DFT results

freestanding ZrO$_{2}$ membrane with (001) faces and 6 cation layers, derived from the tetragonal P42/nmc polymorph, Miller indices referred to a 3.6 × 3.6 × 5.2 Å cell, 1 H$_{2}$O adsorbed per 26 Å² surface cell on each side by r2SCAN on r2SCAN+rVV10 geometries (remark: the same calculation in r2SCAN+rVV10 missed its lab check; the film left that phase as it relaxed, and what it became depends on the search) → adsorption energy per H$_{2}$O relative to the bare film (negative if favorable) -1.812 eV
Pca2_1 HfO$_{2}$ (011) slab in vacuum (8 cation layers), polar c axis, 1×2 supercell, 1 F⁻ adsorbed on the positive surface and as many O replaced by F on the negative surface per 74 Å² cell by r2SCAN on r2SCAN+rVV10 geometries (remark: not checked against measurements; includes the effect of the field from its faces' net charge; rough, as the bare film leaves this phase) → per-pair energy of placing charges on the bare film's surfaces by reaction with HF and elimination of H$_{2}$O (negative means energetically favourable) -1.135 eV
a free-standing (001) film of 6 cation layers cut from tetragonal (P42/nmc) Hf0.5Zr0.5O2, indexed on a 3.6 × 3.6 × 5.2 Å cell, Hf and Zr in alternate planes, with 3 H2O taken up on each face per 26 Å² cell by r2SCAN+rVV10 (remark: this method missed its lab check; the film left that phase as it relaxed, and what it became depends on the search) → adsorption energy per H$_{2}$O relative to the bare film (negative if favorable) -1.261 eV